| Crystal | System | Method | Remark | ¹⁷O C_Q magnitude (mean of 32 sites) [MHz] | Minimum magnitude of the ¹⁷O quadrupolar coupling constant C_Q over 32 sites [MHz] | Maximum magnitude of the ¹⁷O quadrupolar coupling constant C_Q over 32 sites [MHz] | Standard deviation (1σ) of the magnitude of the ¹⁷O quadrupolar coupling constant C_Q over 32 sites [MHz] | ¹⁷O C_Q magnitude (mean of the 3 sites with 1 Ga and 3 Zn neighbors) [MHz] | ¹⁷O C_Q magnitude (mean of the 6 sites with 2 In and 1 Ga neighbors) [MHz] |
|---|---|---|---|---|---|---|---|---|---|
| InGaZnO4 quenched into the amorphous state at 270 K ps⁻¹ | O atom (of those within 4 Å) whose 1s level changes most at interstitial H (charge -1) | HSE06 on r2SCAN geometries | such values missed their lab check; a learned potential made the glass; some sites aren't minima in HSE06; some sites include a lasting rearrangement of the glass; most sites probably have a lower form | 4.31 | 1.72 | 6.60 | 1.60 | 2.85 | 5.37 |